DFT results

At the r2SCAN ΔSCF on r2SCAN+rVV10 geometries level, a surface Zn atom (bonded to 3 O, and to O of the adsorbate; 0.8 Å below the adsorbate-free surface's top heavy atom) beside the adsorbed product of the step O-Sn(OMe)3* + H2O → O-Sn(OH)(OMe)2* + MeOH (earlier: Sn(OMe)4 monomer binds at O-H and loses OMe as MeOH) on amorphous InGaZnO4 bearing 6.9 OH groups per square nanometer (adsorption density 0.86 nm⁻²) (remark: its lab check passed, but had no case like this; one small patch, and a learned potential made the glass; the surface is metastable, as it has a lower form; the product may have lower forms) shows a Zn 2p3/2 core-level shift with respect to the substrate line of 0.55 eV, a Zn 2p3/2 XPS shift due to initial-state effects, measured from the substrate's own peak of 0.32 eV and a Zn 2p3/2 final-state shift vs. the substrate line of 0.23 eV. According to HSE06 ΔSCF on r2SCAN+rVV10 geometries, a surface Zn atom (bonded to 3 O, and to O of the adsorbate; 1.3 Å below the adsorbate-free surface's top heavy atom) beside intact adsorbed H2O on hydroxylated w-ZnO(0001) with a bridging OH coverage of 5.6 nm⁻² (adsorption density 0.92 nm⁻²) (remark: the slab has an unscreened polarization field; the slab's own field lowers the top's lines by roughly 0.2 eV against the substrate's; a bond of the surface opens) has a Zn 2p3/2 core-level shift with respect to the substrate line of 0.44 eV. At the PBEsol ΔSCF on r2SCAN+rVV10 geometries level, a surface Zn atom (bonded to 3 S, and to Cl and Hf of the adsorbate; 0.5 Å below the adsorbate-free surface's top heavy atom) beside intact adsorbed HfCl4 on bare zinc-blende ZnS(110) (adsorption density 0.82 nm⁻²) (remark: its lab check passed, but had no case like this) shows a Zn 2p3/2 core-level shift with respect to the substrate line of 0.21 eV. According to r2SCAN ΔSCF on r2SCAN+rVV10 geometries, a Zn atom (bonded to 2 C, and to 2 Cu of the surface) of intact adsorbed ZnEt2 on bare Cu(111) (coverage 0.67 per nm²) (remark: not checked against measurements; at best metastable, as a reacted form is lower) has a work-function-corrected Zn 2p3/2 core-level shift relative to Zn bonded to 2 C in gaseous ZnEt2 (adsorbate-free surface Φ added) of -2.40 eV, an initial-state part of the Zn 2p3/2 shift (relative to Zn bonded to 2 C in gaseous ZnEt2, after adding the adsorbate-free surface's work function) of 0.83 eV and a final-state (screening) part of the Zn 2p3/2 shift (relative to Zn bonded to 2 C in gaseous ZnEt2, after adding the adsorbate-free surface's work function) of -3.23 eV. According to r2SCAN ΔSCF on r2SCAN+rVV10 geometries, a Zn atom (bonded to 2 C, and to Hf of the surface) of intact adsorbed ZnEt2 on HfO2 (amorphous, 6.7 surface F per nm²) (adsorption density 0.84 nm⁻²) (remark: not checked against measurements; one small patch, and a learned potential made the glass; the surface is metastable, as it has a lower form; a bond of the surface opens) has a core-level Zn 2p3/2 binding-energy shift relative to Zn bonded to 2 C in gaseous ZnEt2 of -0.72 eV, an initial-state part of the Zn 2p3/2 shift (relative to Zn bonded to 2 C in gaseous ZnEt2) of 0.52 eV and a final-state (screening) part of the Zn 2p3/2 shift (relative to Zn bonded to 2 C in gaseous ZnEt2) of -1.24 eV.